DFT results

Task: estimate the AM05 result for Mg5Si in P-62m (remark: doubtful).
Answer: average DOS within approximately ±0.2 eV of the Fermi level 0.400 states/eV per atom